Simulation summary

We ran r2SCAN on the H–B complex (Hᵢ–B(Ga)) in GaAs (charge state -1) and found that its Bader charge of one As atom 5.3 Å from the defect center is -0.67 e.